First-principles data

An N atom (in C12H33HfN4, which has no bond to the surface; bonded to 2 C and Hf; one of 3 alike) of reacted Hf(NEtMe)4 (turned into C12H33HfN4 (with H from the slab, with no bond to the surface)) on H/Ru(0001) (1 ML, fcc hollow) (adsorbate coverage of 0.63 per nm²) was studied in RPBE ΔSCF on r2SCAN+rVV10 geometries (remark: not checked against measurements; other products may be lower; the hole is probably overscreened in this small cell), where its core-level N 1s binding-energy shift (relative to N bonded to 2 C and Hf in gaseous Hf(NEtMe)4, after adding the adsorbate-free surface's work function) equals 1.10 eV.
Within r2SCAN ΔSCF on r2SCAN+rVV10 geometries, an N atom (in C4H13N2OSn; bonded to 2 C and Sn) of the adsorbed product of the step O-Sn(NMe2)3* + H2O → O-Sn(NMe2)2(OH)* + HNMe2 (earlier: Sn(NMe2)4 binds at O-H and loses NMe2 as HNMe2) on hydroxylated wurtzite ZnO(0001) surface with 5.6 OH per nm² in bridge sites (adsorbate coverage of 0.92 per nm²) (remark: not checked against measurements; the slab has an unscreened polarization field; the product may have lower forms) is found to have a XPS chemical shift of N 1s relative to nitrogen bonded to 2 C and Sn in gaseous tetrakis(dimethylamino)tin of -2.30 eV, an initial-state term of the nitrogen 1s core-level shift (CLS), taking nitrogen bonded to 2 C and Sn in an isolated Sn[N(CH₃)₂]₄ molecule as zero of -1.42 eV and a final-state contribution to the N 1s core-level shift vs. N bonded to 2 C and Sn in gas-phase Sn(NMe2)4 of -0.88 eV.
Within PBEsol ΔSCF on r2SCAN geometries, the Be$_{Ga}$-Be$_{i}$ complex in wurtzite gallium nitride (charge +1, atom: N with 2 Be at 1.77 to 1.85 Å and 3 Ga at 2.01 to 2.05 Å, 1.8 Å from the defect) (remark: such values missed their lab check) is found to have an E$_B$(N 1s) − E$_B$(N 1s, perfect crystal) of 0.71 eV.
An N atom (in C2H6N; bonded to 2 C, and to Ti of the surface) of reacted ZrCp(NMe2)3 (split into C9H17N2Zr (on Si and Ti) and C2H6N (on Ti)) on pristine C54 TiSi$_2$(001) (adsorbate coverage of 0.64 per nm²) was studied in PBEsol ΔSCF on r2SCAN+rVV10 geometries (remark: not checked against measurements; the thin slab distorts; the surface is metastable, as it has a lower form; other products may be lower), where its core-level N 1s binding-energy shift (relative to N bonded to 2 C and Zr in gaseous ZrCp(NMe2)3, a mean over 3 such atoms, after adding the adsorbate-free surface's work function) equals -1.12 eV.
The Hf$_{Al}$-Mg$_{Al}$ complex in wurtzite aluminum nitride (charge 0, atom: N with 2 Al at 1.86 Å, 1 Hf at 1.98 Å and 1 Mg at 2.07 Å, 2.0 Å from the defect) was studied in PBEsol ΔSCF on r2SCAN geometries (remark: such values missed their lab check), where its E$_B$(N 1s) − E$_B$(N 1s, perfect crystal) equals -0.33 eV.
Within PBEsol ΔSCF on r2SCAN+rVV10 geometries, an N atom (bonded to 2 C and Si, and to Ga of the surface) of intact adsorbed SiMe2(NMe2)2 on clean (110)-oriented GaAs surface (adsorbate coverage of 0.74 per nm²) (remark: not checked against measurements) is found to have a ΔBE(N 1s) relative to N bonded to 2 C and 1 Si in Me2Si(NMe2)2(g) of 0.61 eV.
Within HSE06 ΔSCF on r2SCAN+rVV10 geometries, an N atom (in C6H18HfN3; bonded to 2 C and Hf; one of 3 alike) of the adsorbed product of the step C-H* + Hf(NMe2)4 → C-Hf(NMe2)3* + HNMe2 on diamond(111) with a full monolayer of H, one on each top C (adsorbate coverage of 1.14 per nm²) (remark: not checked against measurements; the product may have lower forms) is found to have a N 1s core-electron binding energy shift (ΔCEBE) relative to N coordinated by 2 C and one Hf in the free TDMAH molecule of -0.46 eV.
An N atom (in C2H6N; bonded to 2 C, and to Si of the surface) of reacted Ta(NMe2)5 (split into C6H18N3Ta (on Si) and 2 × C2H6N (on Si)) on bare Si(100), with buckled dimers (p(2×2)) (coverage 0.85 per nm²) was studied in PBEsol ΔSCF on r2SCAN+rVV10 geometries (remark: not checked against measurements; other products may be lower), where its N 1s core-level shift referenced to N with 2 C neighbours and one Ta neighbour in Ta(NMe2)5 vapour, averaged over 5 such atoms equals 0.43 eV.